Computed values

At the HSE06 hybrid DFT level, V_SiH_3 near the interface of amorphous SiO2 on amorphous InGaZnO4 (depth in a-SiO2 = 1.8 Å, relative to interface 1) (remark: one site in one model; shallow levels aren't counted; includes a wider rearrangement of the stack) shows a most stable defect charge state with the Fermi energy at the amorphous InGaZnO4 valence-band edge of 3 e and a stable charge state with the Fermi level at the conduction band minimum of a-InGaZnO4 of -1 e.